First-principles data

TASK gives Ta on Hf's site near the interface of monoclinic HfO2(001) on amorphous SiO2 (interface 2, 1.0 Å deep in monoclinic HfO2, 7 bonds to O) (remark: one site in one model; shallow levels aren't counted) a stable charge state with the Fermi level at the VBM of monoclinic HfO2 of 1 e and a stable charge with the Fermi level at the CBM of monoclinic HfO2 of -1 e.